Simulation summary

fluorine incorporated in place of oxygen in an amorphous oxide of In, Ga and Zn in the atomic ratio 1:2:1, oxygen position formerly bound to gallium at 1.84 and 1.93 Å, indium at 2.10 Å and zinc at 2.30 Å, Fermi level at the bottom of the conduction band, relative to half a molecule each of F2 and O2 by HSE06 hybrid DFT (remark: a learned potential made the glass; not checked against measurements; one site in one model) => defect formation energy E^f[X^q] for q = +1 -0.44 eV, defect formation energy E^f[X^q] for q = -1 0.18 eV